DFT results

| Compound | Space group | Case | Theory | Remark | Result |
|---|---|---|---|---|---|
| a-HfO₂ (6.7 OH/nm²) | - | reaction O-H* + HfCp(NMe2)3 → O-Hf(C5H5)(NMe2)2* + HNMe2 (HfCp(NMe2)3 = (cyclopentadienyl)tris(dimethylamido)hafnium) at a full inhibitor layer of methanesulfonic acid (bound by MeSO3H + OH* → CH3SO3* + H2O; 4.2 per nm²), less one molecule per cell,, 1.19 nm² cell, gas at 10 Pa | transition-state theory on optB88-vdW//r²SCAN+rVV10 | not checked against measurements; a spectator ligand has slipped on or left its metal; an unconfirmed saddle; one patch of a glass that a learned potential made; the reference layer relaxed to a lower form; with estimated vibrations | Arrhenius parameter E_a for the rate constant from the adsorbed state at 250 °C 1.40 eV; log10 k_fwd (k_fwd in s⁻¹, adsorbed reactant) at 250 °C -5.4; log10 of the reactive sticking coefficient at 250 °C -16.2 |
| copper (Cu) | #225 | Ru_Cu-O_i pair, 108-site supercell, 4.08 Å apart, sharing 1 host neighbour, O beside 6 Cu | RPBE on rescaled r²SCAN geometries | not checked against measurements | binding energy (positive for attraction) 0.016 eV |
| (101) face of alpha-cristobalite SiO₂ carrying 4.9 hydroxyls per square nanometre as single silanols | - | C atom (in a molecule with no bond to the surface; bonded to 3 H and N; one of 3 alike) of intact adsorbed NMe3, coverage 0.61 per nm² | HSE06 ΔSCF on r²SCAN+rVV10 geometries | its lab check passed, but had no case like this | C 1s core-electron binding energy (CEBE) from the adsorbate-free substrate's vacuum level on a scale anchored to one measured line 291.61 eV |
| the reaction CH2CHCHCH2* + O* → CH2CHCCH2* + OH* on Ir(211) | - | - | r²SCAN+rVV10//rev-vdW-DF2 | the same calculation in rev-vdW-DF2 missed its lab check | E_act vs. separately adsorbed reactants 2.24 eV |
| an O vacancy near the interface of Al2O3 on GaN(0001) | - | 0.8 Å into the amorphous Al2O3 from interface 1, the Ga face, (0001), of GaN against Al2O3, total charge +1, reaction: H in the O vacancy → the vacancy + H on a nearby anion | r²SCAN + harmonic transition-state theory | one path at one site in one model; only H's modes are counted; no tunnelling; not checked against measurements | hydrogen/deuterium rate ratio of the forward reaction at 125 °C 1.8; hydrogen/deuterium rate ratio of the forward reaction at 400 °C 1.6 |
| Ni2Al3 | P-3m1 | Ni vacancy | RPBE + dilute-defect thermodynamics | not checked against measurements | effective E_f of the defect in stoichiometric material at low T 0.67 eV |
| clean Ru(0001) | - | reaction Hf(MeCp)2Me(OMe) → C14H19HfO* + H* (by C-H scission; Hf(MeCp)2Me(OMe) = methoxo(methyl)bis(methylcyclopentadienyl)hafnium) at a full inhibitor layer of butanethiol (bound by BuSH → C4H9S* + ½ H2; 5.7 per nm²), less one molecule per cell,, 1.57 nm² cell | r²SCAN+rVV10 | an unconfirmed saddle | net Bader charge of the reacting Ru atom at the TS 0.07 e; net Bader charge of the reacting C atom at the TS -0.13 e; net Bader charge of the reacting H atom at the TS -0.04 e |
| hydroxylated α-Al2O3(0001), with 15.3 bridging OH per nm² | - | Si atom (in C2H6Si; bonded to 2 C, and to 2 O of the surface) of the adsorbed product of the step O-H* + O-SiMe2(NMe2)* → (O)2SiMe2* + HNMe2 (earlier: SiMe2(NMe2)2 binds at O-H and loses NMe2 as HNMe2), coverage 0.73 per nm² | PBEsol ΔSCF on r²SCAN+rVV10 geometries | its lab check passed, but had no case like this; the product may have lower forms | Si 2p3/2 core-electron binding energy (CEBE) from the adsorbate-free substrate's vacuum level on a scale anchored to one measured line 105.10 eV |
| reaction Ni(tmeda)Cl* + AlH3Cl* → NiH(tmeda)Cl* + AlH2Cl* on Al/Ni-terminated NiAl(110) | - | tmeda: tetramethylethylenediamine | harmonic transition-state theory on r²SCAN+rVV10//rev-vdW-DF2 | the same calculation in rev-vdW-DF2 missed its lab check on barriers; the path may rise further; only an estimate, as no saddle converged; further bonds break past the saddle | common logarithm of the rate constant of the forward reaction in s⁻¹ per site, at 200 °C and unit coverages -12.3; common logarithm of the rate constant of the forward reaction in s⁻¹ per site, at 300 °C and unit coverages -7.8; common logarithm of the rate constant of the forward reaction in s⁻¹ per site, at 400 °C and unit coverages -4.6; log10 of the reverse reaction rate per site in s⁻¹ at unit coverages and 300 °C -9.9 |
| gaseous WH2Cl⁺ | - | triplet, cation of: chlorodihydridotungsten | r²SCAN-D4//ωB97X-D3(BJ) | - | change in electronic energy from triplet to quintet 0.28 eV |
| IGZO (InGaZnO₄) | #10 | tin-vacancy pair (Sn_{Ga}–V_{Ga}), with its cations ordered, in its lowest form at each charge | r²SCAN | not checked against measurements | relaxation volume of the defect with charge -2, electron chemical potential at the VBM 10.0 Å3; charge-state -2 relaxation volume, Fermi level pinned to the conduction band edge 3.7 Å3; linear strain dependence of the formation energy under in-plane biaxial tension on (001), defect charge -2, Fermi level pinned at the valence band edge -243 meV/%; strain derivative of the defect formation energy under uniaxial tension along [100], charge state -2, Fermi level at the VBM -37 meV/% |
| alpha-quartz GeO2 | P3121 | Cl on O's site | DD-RSH-CAM | the host's gap may be too wide; this method missed its lab check | (−1/+1) thermodynamic transition level above the valence band edge 6.69 eV; (−1/+1) thermodynamic transition level below the conduction band edge 1.97 eV |
| titanium mononitride (TiN) | #225 | random distribution of Cl on the N sublattice, 12.0 per 100 lattice sites, or 24% of the N sites, atoms at rest, averaged over directions | r²SCAN + Kubo-Greenwood on PBEsol geometries | not checked against measurements | residual (zero-temperature) resistivity 121 μΩ·cm; residual resistivity per unit defect concentration 10 μΩ cm per % of sites |
| L12 Al₃Sc(111)/L12 Al₃Sc(111) interface with 3.5 × 10¹⁴ Cl atoms/cm² | - | listed from the bottom up, close-packed rows parallel, the two leads aligned | r²SCAN | an idealized interface | q_Bader(Cl), interlayer average -0.97 e; shortest Cl-Al contact 2.35 Å; shortest Cl-Sc contact 2.54 Å |
| solid Ti(C7H7)(C5H5) (C7H7 has SMILES C1=CC=C[CH-]C=C1) | - | molecular crystal, space group Pnma, 4 formula units per primitive cell, hypothetical packing copied from the Zr analogue | rev-vdW-DF2 | this method missed its lab check on differences between like compounds; this functional's sublimation energies depend on the pseudopotentials | electronic energy change on sublimation (no vibrational terms) 103.1 kJ/mol; enthalpy of sublimation at 298 K 97.0 kJ/mol; energy required to separate the crystal into isolated molecules frozen at their crystal geometry 104.1 kJ/mol; intramolecular energy change on going from the crystal conformation to the relaxed gas-phase conformation -1.0 kJ/mol |
| H-decorated O vacancy near the interface of amorphous SiO₂ on amorphous InGaZnO₄ | - | 0.3 Å into the amorphous SiO2 from interface 1 | HSE | one site in one model; shallow levels aren't counted; the passivant doesn't stay bonded at the defect; its depth differs with its charge | most stable defect charge state with the Fermi energy at the amorphous InGaZnO₄ valence-band edge 3 e; defect charge state with the Fermi level at the conduction band edge of amorphous InGaZnO₄ 1 e |